1. 3C-carborundum [F-43m], Ba incorporated on the C sublattice, 1×10²⁰ cm⁻³ of defects in the +4 charge state, neglecting phonon-carrier scattering: PBEsol (partly with r²SCAN force constants) + T-matrix and Boltzmann transport (remark: the same calculation in r2SCAN missed its lab check on dopants that give free carriers; the defect's scattering is probably a little low; from a small supercell, whose images affect the defect strongly) 200 K lattice thermal conductivity 163 W/(m·K), 400 K lattice thermal conductivity 117 W/(m·K), 600 K lattice thermal conductivity 90.9 W/(m·K)